Computed values

LDA run on NbS2I2, Te substituting for I in a sheet, 25% Te (remark: doubtful) finished: workfunction = 5.45 eV